Simulation summary

Q: What does DFT (r2SCAN) give for orthorhombic Nd2Co2Al (space group Immm) (remark: 4f levels left out)?
A: The computed band gap is 0.0 eV.

Task: estimate the hybrid DFT (HSE06) result for monoclinic La2(CN2)3 (space group C2/m).
Answer: computed band gap 3.8 eV

Task: estimate the r2SCAN with the coupling to phonons result for BaCuGa (space group P63/mmc) (spin-orbit: if heavy).
Answer: Sommerfeld coefficient γ in r2SCAN, with any correction for spin-orbit coupling 9.53 mJ/(mol K²)

Q: What does DFT (PBEsol) give for orthorhombic Bi24Nb2O41 (space group P222)?
A: The bulk modulus is 53 GPa.

Task: estimate the DFT (r2SCAN) result for a (20-1)-oriented surface of monoclinic ZnNi2O3(O2) (space group C2/m).
Answer: work function 5.9 eV

In the lab, CuGaS2 (I-42d) shows a linear thermal expansion coefficient of 6.9 10⁻⁶/K (tetragonal, along c).
Q: What does r2SCAN+rVV10, quasi-harmonic to first order give for chalcopyrite CuGaS2?
A: The thermal expansion along c at 300 K by r2SCAN is 6.4 10⁻⁶/K.

Task: estimate the DFT (r2SCAN) result for CdGaPS (space group Pca21).
Answer: Debye mean of the sound speeds 2.98 km/s, highest sound speed in any direction 5.52 km/s, lowest sound speed in any direction 2.41 km/s, acoustic impedance of a polycrystal 22.8 MRayl and least lattice thermal conductivity at 300 K by Cahill's model 0.67 W/(m K)

Q: What does the Boltzmann equation for a metal (on r2SCAN's electron-phonon coupling, with PBEsol's spin-orbit correction) give for ZrSi2-type LuGe2?
A: The mean free path of electrons at 300 K in r2SCAN, with any correction for spin-orbit coupling is 5.6 nm, the phonon-limited resistivity at 300 K is 24.06 μΩ cm, the resistivity at 300 K of a square wire 8 nm wide in r2SCAN, with any correction for spin-orbit coupling is 27.1 μΩ cm, the Drude lifetime of the electrons at 300 K in r2SCAN, with any correction for spin-orbit coupling is 6.2 fs, the ratio of the highest to the lowest resistivity by direction in r2SCAN, with any correction for spin-orbit coupling is 2.82 and the phonon-limited resistivity at 300 K along the best direction in r2SCAN, with any correction for spin-orbit coupling is 16.84 μΩ cm.

Q: What does DFT (r2SCAN) give for tetragonal Na2HgSnSe4 (space group I-4)?
A: The formation energy is -0.8 eV per atom.

Q: What does linear response in PBEsol, with spin-orbit coupling give for tetragonal WSi2 (space group I4/mmm)?
A: The electron-phonon coupling λ, with spin-orbit coupling is 0.080.

Task: estimate the DFT (r2SCAN) result for MAX-phase Zr2GaC.
Answer: volume 17 Å³ per atom

Q: What does r2SCANh give for monoclinic BaPd2S4 (space group P21/m)?
A: The volume is 22 Å³ per atom.

Q: What does DFT (r2SCAN) give for orthorhombic Hg2CdTe2Se(110) surface (space group Cmc21)?
A: The surface energy is 0.1 J/m².

Q: What does DFT (r2SCAN) give for orthorhombic ZnIn2GeN4 (space group Pmn21) (temperature: 300)?
A: The lattice thermal conductivity along c at 300 K by the Boltzmann equation in r2SCAN is 36.38 W/(m K).

Q: What does r2SCAN+rVV10 give for hexagonal Lu6FeBi2(10-10) surface (space group P-62m)?
A: The surface energy is 1.1 J/m².

Task: estimate the perturbation theory (r2SCAN) result for hexagonal antiperovskite Ba3SbN.
Answer: electronic permittivity, as AMSET was given it 9.0